First-principles data

DFT (PBEsol) run on Q³ α-cristobalite SiO2(101) surface (4.9 SiOH nm⁻²), band of the O-H stretch of weakly hydrogen-bonded OH bonded to Hf and Si (one mode per cell) at the reacting site after the step O-Hf(OMe)3* + H2S → O-Hf(OMe)2(SH)* + MeOH (earlier: Hf(OMe)4 monomer binds at O-H and loses OMe as MeOH), 1.6 nm² cell (remark: not checked against measurements; the product may have lower forms; rough, from few k-points) finished: total in-plane IR intensity per cell (both components added) = 390 km/mol